Simulation summary

silver zinc gallium selenide (AgZn2GaSe4) (space group I-42m) by DD-RSH-CAM with spin-orbit coupling → calculated smallest vertical gap relative to the band gap Eg, both from DD-RSH-CAM 0.00 eV
MoSiSe2S2 (space group P3m1) by DD-RSH-CAM with spin-orbit coupling → calculated smallest vertical gap relative to the band gap Eg, both from DD-RSH-CAM 0.83 eV
Sb2S5 (space group P21) by DD-RSH-CAM with spin-orbit coupling → calculated smallest vertical gap relative to the band gap Eg, both from DD-RSH-CAM 0.36 eV
zinc beryllium telluride (Zn2BeTe3) (space group Cmc21) by DD-RSH-CAM with spin-orbit coupling → calculated smallest vertical gap relative to the band gap Eg, both from DD-RSH-CAM 0.01 eV
ZnTe (space group P6422) by DD-RSH-CAM with spin-orbit coupling → calculated smallest vertical gap relative to the band gap Eg, both from DD-RSH-CAM 0.02 eV
BaTeF6 (space group P21) by DD-RSH-CAM with spin-orbit coupling → calculated smallest vertical gap relative to the band gap Eg, both from DD-RSH-CAM 0.07 eV
pyrochlore AlF3 by DD-RSH-CAM → calculated smallest vertical gap relative to the band gap Eg, both from DD-RSH-CAM 0.41 eV
Ti2MgGe2O9 (space group C2/c) by DD-RSH-CAM with spin-orbit coupling → calculated smallest vertical gap relative to the band gap Eg, both from DD-RSH-CAM 0.15 eV
calcium palladium oxide (CaPdO2) (space group C2/m) by DD-RSH-CAM with spin-orbit coupling → calculated smallest vertical gap relative to the band gap Eg, both from DD-RSH-CAM 0.94 eV
tungsten molybdenum selenide (WMoSe4) (space group P-6m2) by DD-RSH-CAM with spin-orbit coupling → calculated smallest vertical gap relative to the band gap Eg, both from DD-RSH-CAM 0.23 eV
SbBO6Te (space group P31c) by DD-RSH-CAM with spin-orbit coupling → calculated smallest vertical gap relative to the band gap Eg, both from DD-RSH-CAM 0.06 eV
downeyite (SeO2) by DD-RSH-CAM with spin-orbit coupling → calculated smallest vertical gap relative to the band gap Eg, both from DD-RSH-CAM 0.25 eV
magnesium hafnium nitride (Mg4HfN4) (space group P-1) by DD-RSH-CAM with spin-orbit coupling → calculated smallest vertical gap relative to the band gap Eg, both from DD-RSH-CAM 0.10 eV
strontium lead sulfide (Sr3PbS4) (space group Pm-3m) by DD-RSH-CAM with spin-orbit coupling → calculated smallest vertical gap relative to the band gap Eg, both from DD-RSH-CAM 0.00 eV